Calculations on CuBiO2 [P2_1/m] with r²SCAN+D3(BJ) yield a Voigt–Reuss–Hill shear modulus of 23.59 GPa, an E_Hill of 62.22 GPa, a Poisson's ratio (Voigt–Reuss–Hill average) of 0.319, a speed of sound (longitudinal, polycrystalline) of 3.322 km/s and an aggregate shear-wave velocity V_S of 1.714 km/s.

Calculations on ScNiSb [F-43m] (at the lattice parameters of LuNiSb) with GGA-PBEsol yield a Voigt–Reuss–Hill shear modulus of 60.86 GPa, an E_Hill of 146.5 GPa, an elastic tensor component C11 of 165.7 GPa, an elastic tensor component C12 of 40.75 GPa and an elastic tensor component C44 of 59.80 GPa.

Calculations on Ta5Mo2 [C2/m] with EAM (force field) yield a Voigt–Reuss–Hill shear modulus of 79.41 GPa, an E_Hill of 211.2 GPa, a Poisson's ratio (Voigt–Reuss–Hill average) of 0.330, a speed of sound (longitudinal, polycrystalline) of 4.558 km/s, an aggregate shear-wave velocity V_S of 2.296 km/s and a Debye temperature from elastic constants of 296.6 K.

With SevenNet-0 (machine-learned potential), we obtain for Nb2Mo2CN2 [Imm2] a Voigt–Reuss–Hill shear modulus of 81.86 GPa, an E_Hill of 223.4 GPa, a Poisson's ratio (Voigt–Reuss–Hill average) of 0.365, a speed of sound (longitudinal, polycrystalline) of 6.785 km/s, an aggregate shear-wave velocity V_S of 3.130 km/s and a Debye temperature from elastic constants of 460.3 K.

With r²SCAN, we obtain for Ba3W2O9 [R-3m] a Voigt–Reuss–Hill shear modulus of 61.48 GPa, an E_Hill of 155.6 GPa, an elastic tensor component C11 of 223.2 GPa, an elastic tensor component C12 of 73.44 GPa and an elastic tensor component C13 of 61.52 GPa.

Calculations on MgAlAsSe [R3m] with PET-OMat-S (machine-learned potential) yield a Voigt–Reuss–Hill shear modulus of 25.31 GPa, an E_Hill of 65.67 GPa, an elastic tensor component C11 of 95.49 GPa, an elastic tensor component C12 of 34.75 GPa, an elastic tensor component C13 of 30.51 GPa and an elastic tensor component C33 of 102.9 GPa.

Calculations on AuHg2AlSe4 [I-42m] with PET-OMat-S (machine-learned potential) yield a Voigt–Reuss–Hill shear modulus of 16.52 GPa, an E_Hill of 44.53 GPa, an elastic tensor component C11 of 62.75 GPa, an elastic tensor component C12 of 42.14 GPa, an elastic tensor component C13 of 42.27 GPa and an elastic tensor component C33 of 60.03 GPa.

Calculations on ordered Cd3BeSe2.5Te1.5 [P3m1] with PET-OMAD-S (machine-learned potential) yield a Voigt–Reuss–Hill shear modulus of 15.49 GPa, an E_Hill of 42.06 GPa, an elastic tensor component C11 of 63.74 GPa, an elastic tensor component C12 of 39.28 GPa, an elastic tensor component C13 of 36.31 GPa and an elastic tensor component C33 of 100.7 GPa.

With PET-OMat-S (machine-learned potential), we obtain for Sc5Sb4Se [I4/m] a Voigt–Reuss–Hill shear modulus of 35.96 GPa, an E_Hill of 91.56 GPa, an elastic tensor component C11 of 139.1 GPa, an elastic tensor component C12 of 39.50 GPa, an elastic tensor component C13 of 23.51 GPa and an elastic tensor component C33 of 154.2 GPa.

With GGA-PBEsol, we obtain for CdGa2PbAs4 [I-42m] a Voigt–Reuss–Hill shear modulus of 27.85 GPa, an E_Hill of 72.18 GPa, an elastic tensor component C11 of 82.93 GPa, an elastic tensor component C12 of 47.18 GPa, an elastic tensor component C13 of 46.15 GPa and an elastic tensor component C33 of 84.86 GPa.

Calculations on TaCoGe [P4_222] with MACE-MPA-0 (machine-learned potential) yield a Voigt–Reuss–Hill shear modulus of 52.58 GPa, an E_Hill of 141.9 GPa, an ω_max(Γ) of the simulation cell of 206.6 cm-1, a ΔE relative to the F-43m configuration of 248.9 meV atom⁻¹, a Poisson's ratio (Voigt–Reuss–Hill average) of 0.350 and a speed of sound (longitudinal, polycrystalline) of 4.604 km/s.

With MACE-MPA-0 (machine-learned potential), we obtain for MnFe4Ni3 [Pmm2] a Voigt–Reuss–Hill shear modulus of 78.18 GPa, an E_Hill of 199.1 GPa, a Poisson's ratio (Voigt–Reuss–Hill average) of 0.273, a speed of sound (longitudinal, polycrystalline) of 5.510 km/s, an aggregate shear-wave velocity V_S of 3.079 km/s and a Debye temperature from elastic constants of 452.9 K.

Calculations on CeNiSi [P6_3/mmc] with SevenNet-0 (machine-learned potential) yield a Voigt–Reuss–Hill shear modulus of 14.87 GPa, an E_Hill of 42.59 GPa, an elastic tensor component C11 of 135.8 GPa, an elastic tensor component C12 of 123.2 GPa, an elastic tensor component C13 of 82.56 GPa and an elastic tensor component C33 of 113.8 GPa.

With PET-MAD-S 1.6 (machine-learned potential), we obtain for Sc2RuPd [Fm-3m] a Voigt–Reuss–Hill shear modulus of 50.68 GPa, an E_Hill of 133.3 GPa, an elastic tensor component C11 of 178.6 GPa, an elastic tensor component C12 of 91.11 GPa, an elastic tensor component C44 of 55.92 GPa and a Poisson's ratio (Voigt–Reuss–Hill average) of 0.315.

Calculations on CdMg2SSe2 [Imm2] with MACE-MPA-0 (machine-learned potential) yield a Voigt–Reuss–Hill shear modulus of 16.52 GPa, an E_Hill of 44.41 GPa, a Poisson's ratio (Voigt–Reuss–Hill average) of 0.344, a speed of sound (longitudinal, polycrystalline) of 4.380 km/s, an aggregate shear-wave velocity V_S of 2.135 km/s and a Debye temperature from elastic constants of 238.6 K.

Calculations on YbAu3B2 [P6/mmm] with GGA-PBEsol yield a Voigt–Reuss–Hill shear modulus of 50.28 GPa, an E_Hill of 135.9 GPa, an elastic tensor component C11 of 201.3 GPa, an elastic tensor component C12 of 119.4 GPa, an elastic tensor component C13 of 127.3 GPa and an elastic tensor component C33 of 231.7 GPa.